{"compound": "ZrSi2", "space_group": "P6_222", "observed": "ZrSi2 (Cmcm): formation enthalpy = -158.99 kJ/mol, or -0.54928 eV/atom", "method": "DFT-r2SCAN", "heat of formation [eV/atom]": -0.5}
{"compound": "PdCuSb2", "space_group": "P-3m1", "method": "DFT-r2SCAN", "bulk modulus K [GPa]": 98}
{"compound": "Sc5MgAu6", "space_group": "Immm", "method": "DFT-r2SCAN", "single-crystal elastic constant C44 [GPa]": 51.3, "single-crystal elastic constant C55 [GPa]": 29.6, "single-crystal elastic constant C66 [GPa]": 50.0}
{"compound": "RbK2Au3As2", "space_group": "R-3m", "method": "DFT-r2SCAN", "r2SCAN band gap before spin-orbit correction [eV]": 1.15}
{"compound": "La4IrTeS2", "space_group": "P2/m", "method": "r2SCAN+rVV10", "heat of formation [eV/atom]": -1.8}
{"compound": "Pd8Sn", "space_group": "I4/mmm", "method": "DFT-r2SCAN", "average Bader volume of Pd [Å³]": 15.4, "average Bader volume of Sn [Å³]": 14.8}
{"compound": "La2RuCu2", "space_group": "C2/m", "system": "recoil-free γ-ray resonance absorption by ruthenium-99", "method": "DFT-r2SCAN", "isomer shift at Ru nuclei with respect to a metallic Ru absorber [mm/s]": 0.05, "Ru quadrupole interaction eQV_zz [mm/s]": -0.82, "zz component of the Ru electric-field-gradient tensor in its principal axis system [×10²¹ V/m²]": -10.6, "asymmetry parameter of the electric field gradient at Ru": 0.63}
{"compound": "Ag2Ni3F8", "space_group": "C2/m", "method": "r2SCAN+U", "heat of formation [eV/atom]": -1.9}